DFT results

hybrid DFT (HSE06) run on cinnabar-type mercuric oxide, Pb_Hg, site fraction 1/12 (remark: doubtful: it includes the strain energy of another functional's geometry) finished: ΔE_sub = -1.1 eV
hybrid DFT (HSE06) run on VWSn (I4/mmm), Ti substituting for V, 1 in 10 finished: ΔE_sub = -0.1 eV
DFT-PBEsol run on thallium pentaphosphide (Pmc21), Si_P (site 4 of 8), site fraction 1/20 finished: ΔE_sub = 1.0 eV
PET-MAD-S 1.6 (machine-learned potential) run on L12 NbRu3, Au_Ru, site fraction 1/24 finished: ΔE_sub = -0.1 eV
SOGGA run on α-TeO2 (P41212), Ir substituting for Te, 1 in 8 (remark: doubtful: it includes the strain energy of another functional's geometry) finished: ΔE_sub = 2.8 eV
DFT (r2SCAN) run on YAg8Al4 (C2/m), Zn_Al, site fraction 1/8 finished: ΔE_sub = 0.2 eV
DFT (r2SCAN) run on Li2TiTeO6 (R3), Cd_Li (3-fold site), site fraction 1/8 (remark: doubtful) finished: ΔE_sub = 3.2 eV
SevenNet-0 (machine-learned potential) run on Ba3Pd2Zn4 (C2/m), Ni_Zn (next to 1 Pd and 2 Zn), site fraction 1/12 finished: ΔE_sub = 0.6 eV
PET-OMat-S (machine-learned potential) run on TiAl3-type TaPd3, Be_Pd (site 2 of 2), site fraction 1/27 finished: ΔE_sub = 1.0 eV
PET-OMat-S (machine-learned potential) run on La3Ir7Rh2 (C2/m), Pd_Rh, site fraction 1/6 finished: ΔE_sub = -0.2 eV
BEEF-vdW run on α-tungsten diphosphide, Nb_W, site fraction 1/12 (remark: doubtful: it includes the strain energy of another functional's geometry) finished: ΔE_sub = -1.0 eV
DFT (LDA) run on Co2Al5 (P63/mmc), Ag substituting for Co (12-fold site), 1 in 8 (remark: doubtful: it includes the strain energy of another functional's geometry) finished: ΔE_sub = 2.0 eV